## Ca<sub>3</sub>Lu<sub>2</sub>Ge<sub>5</sub> (120) surface (Pbcm, #57)
r²SCAN results
work function Φ: 2.81 eV